DFT results

| Formula | Symmetry | Method | Near-Fermi-level density of states (DOS, window half-width ≈ 0.2 eV) [states/eV per atom] |
|---|---|---|---|
| yttrium niobium germanide (YNbGe) | No. 139 | vdW-DF3-opt2 | 1.134 |